{"formula": "InSbTe2", "sg": "C2/m", "xc": "HSE06", "enthalpy of formation [eV per atom]": -0.19}
{"formula": "Y₄GeBiSe₂", "sg": "P2/m", "xc": "PBEsol", "volume [A^3/atom]": 25.3}
{"formula": "ordered CoGa₀.₂Al₀.₈", "sg": "P4/mmm", "xc": "SOGGA", "N(E) within ~0.2 eV of EF [states/eV per atom]": 0.496}
{"formula": "TiCo₅Al₄", "sg": "P4/mmm", "case": "under uniaxial strain of +3% in the [110] direction", "xc": "SevenNet-l3i5 (machine-learned potential)", "E_strain [meV per atom]": 6.452, "uniaxial stress (tension positive) [GPa]": 5.774}
{"formula": "ordered Ge₀.₅Si₀.₅O₂", "sg": "P4̄2₁m", "case": "+1.6% biaxial strain parallel to (100), zero out-of-plane strain", "xc": "HSE06@PBE", "calculated bandgap [eV]": 4.45}
{"formula": "D03 Fe₃Al", "case": "ε = -3.6% along [111], all other strain components zero", "xc": "r2SCAN", "remark": "doubtful", "orbital magnetic moment of the most magnetic element [μ_B]": 0.054, "E_strain [meV per atom]": 12.90, "uniaxial stress (tension positive) [GPa]": -11.26}
{"formula": "Rh4NiPt5", "sg": "P3m1", "xc": "PET-OMat-S (machine-learned potential)", "volume [A^3/atom]": 14.7}
{"formula": "TiFeSb", "sg": "P63mc", "xc": "PBEsol", "enthalpy of formation [eV per atom]": -0.37}
{"formula": "Pb₅Hf₃Ti₂O₁₅", "sg": "R3m", "xc": "PBEsol", "calculated bandgap [eV]": 2.63}
{"formula": "S", "sg": "P21/c", "case": "at 2 GPa", "xc": "vdW-DF", "harmonic mean of the directional hole effective masses [mₑ]": 1.269}
{"formula": "Pt₅CuAl₄", "sg": "P4/mmm", "xc": "PBEsol", "volumetric mass density [g/cc]": 13.54, "avg. NN distance rNN [Å]": 2.612, "lattice parameter a [Å]": 3.171, "c lattice constant [Å]": 13.99, "mean first-shell distance at the Pt site [Å]": 2.737}
{"formula": "InSbSTe₂", "sg": "Imm2", "xc": "AM05", "remark": "doubtful: it includes the strain energy of another functional's geometry", "enthalpy of formation [eV per atom]": -0.15}
{"formula": "RbCoO₆Cl", "sg": "P312", "xc": "r2SCAN", "volume [A^3/atom]": 13.3}
{"formula": "IrCuAl2", "sg": "Cmme", "case": "-1.6% uniaxial strain along [010]", "xc": "r2SCAN", "longest Al–X distance (X = first-shell neighbor) [Å]": 3.124, "average transverse strain [%]": 0.391}
{"formula": "ZrTaNi2Si4", "sg": "P4mm", "xc": "LDA", "N(E) within ~0.2 eV of EF [states/eV per atom]": 0.712, "largest local magnetic moment (spin contribution) [μ_B]": 0.000}
{"formula": "NaLaHf₂O₆", "sg": "R3", "xc": "optB88-vdW", "me* [mₑ]": 0.95}